Calculated properties

HSE06 hybrid DFT gives hafnium-site tungsten (W_Hf) in ordered Hf0.5Zr0.5O2 in Pc, #7 (polar orthorhombic phase, Hf and Zr in alternate (001) planes, charge -1, spin 3/2, about C1 symmetry, nucleus: Zr with 7 O at 2.05 to 2.29 Å, 3.42 Å from the atom with the most spin) (remark: hardly checked against measurements for such a metal; the isotropic part is numerically unsure by about 3 MHz; the isotropic part lacks core polarization) a zirconium-91 principal hyperfine coupling (smallest in magnitude) of -3.66 MHz, a zirconium-91 principal hyperfine coupling (intermediate in magnitude) of -4.11 MHz and a ⁹¹Zr hyperfine interaction tensor eigenvalue of greatest magnitude of -4.73 MHz. HSE06 hybrid DFT predicts that the vacancy–hydrogen complex (V_O–H_i) in zircon-type ZrSiO4 (charge 0, spin 1/2, about Cs symmetry, nucleus: Zr with 7 O at 2.14 to 2.29 Å, with the most spin) (remark: hardly checked against measurements for such a metal; this charge is never the stable one; much of the isotropic part may be the PAW potential's error; the isotropic part is numerically unsure by about 3 MHz; the orbital term is left out, and may be large; the isotropic part lacks core polarization) has a zirconium-91 principal hyperfine coupling (smallest in magnitude) of 18.2 MHz, a zirconium-91 principal hyperfine coupling (intermediate in magnitude) of 50.7 MHz and a ⁹¹Zr hyperfine interaction tensor eigenvalue of greatest magnitude of 82.8 MHz. HSE06 hybrid DFT gives zirconium-site gold (Au_Zr) in monoclinic ZrO2 in P21/c, #14 (charge 0, spin 1/2, about C1 symmetry, nucleus: Zr with 7 O at 2.06 to 2.25 Å, 4.77 Å from the atom with the most spin) (remark: this charge is never the stable one; the isotropic part is numerically unsure by about 3 MHz; the isotropic part lacks core polarization) a zirconium-91 principal hyperfine coupling (smallest in magnitude) of -2.09 MHz, a zirconium-91 principal hyperfine coupling (intermediate in magnitude) of -2.17 MHz and a ⁹¹Zr hyperfine interaction tensor eigenvalue of greatest magnitude of -3.67 MHz. HSE06 hybrid DFT predicts that Ti on Hf's site next to Zr on Hf's site in monoclinic HfO2 in P21/c (charge +1, spin 1/2, about C1 symmetry, nucleus: Zr with 7 O at 2.03 to 2.24 Å, part of the defect, 2.24 Å from the atom with the most spin) (remark: hardly checked against measurements for such a metal; the isotropic part is numerically unsure by about 3 MHz; the isotropic part lacks core polarization) has a zirconium-91 principal hyperfine coupling (smallest in magnitude) of 7.29 MHz, a zirconium-91 principal hyperfine coupling (intermediate in magnitude) of 7.85 MHz and a ⁹¹Zr hyperfine interaction tensor eigenvalue of greatest magnitude of 9.03 MHz.